DFT results

Ga₃La₂Sc in P4/mmm; PET-OMat-S (machine-learned potential); lowest optical phonon at the zone centre (negative if imaginary) 65.05 cm⁻¹
spinel CdIn2O4 in Fd-3m, +2.4% biaxial strain in the (111) plane; HSE; lowest optical phonon at the zone centre (negative if imaginary) 88.39 cm⁻¹
Bi₂OS₂ in P4/nmm, (110) biaxial strain, ε = +1.5%; r2SCAN+D3(BJ); lowest optical phonon at the zone centre (negative if imaginary) -65.55 cm⁻¹
Ag2SnH6 in Fm-3m; PET-OMat-S (machine-learned potential); lowest optical phonon at the zone centre (negative if imaginary) -923.8 cm⁻¹
CuAg₂PS₄ in I4̄; GGA-PBEsol; lowest optical phonon at the zone centre (negative if imaginary) 18.47 cm⁻¹
YNi2Si2 in I4/mmm, +2% biaxial strain in the (110) plane, other dimensions held; PET-OMAD-S (machine-learned potential); lowest optical phonon at the zone centre (negative if imaginary) 123.5 cm⁻¹
ZnNiTe in F4̄3m; r²SCAN; lowest optical phonon at the zone centre (negative if imaginary) 133.1 cm⁻¹
IrGe2 in I4/mcm; PET-OMat-S (machine-learned potential); lowest optical phonon at the zone centre (negative if imaginary) 54.39 cm⁻¹
PtLaSi in I4₁md, (001) biaxial strain, ε = -1.5%; GGA-PBEsol; lowest optical phonon at the zone centre (negative if imaginary) 72.90 cm⁻¹
Mg2CdZn2Se5 in R3m, +1.5% biaxial strain in the (0001) plane, other dimensions held; GGA-PBEsol; lowest optical phonon at the zone centre (negative if imaginary) 31.62 cm⁻¹
RhSb in P6₃/mmc; vdW-DF; lowest optical phonon at the zone centre (negative if imaginary) 99.06 cm⁻¹
Zr2N2Se in P63/mmc, at 4 GPa; GGA-PBEsol; lowest optical phonon at the zone centre (negative if imaginary) 79.39 cm⁻¹
ordered Zn₀.₂₅Cd₀.₂₅Hg₀.₅Se₀.₂₅Te₀.₇₅ in Pmm2; DFT-LDA; lowest optical phonon at the zone centre (negative if imaginary) 23.86 cm⁻¹
NbPt2Se4Te2 in C2/m, on the lattice of VPt2Se4Te2; rVV10; lowest optical phonon at the zone centre (negative if imaginary) -133.7 cm⁻¹
Ga₂Co₃Ge in Cmmm; MACE-MPA-0 (machine-learned potential); lowest optical phonon at the zone centre (negative if imaginary) 104.1 cm⁻¹
RhScMg in P6̄2m; MACE-MPA-0 (machine-learned potential); lowest optical phonon at the zone centre (negative if imaginary) 65.94 cm⁻¹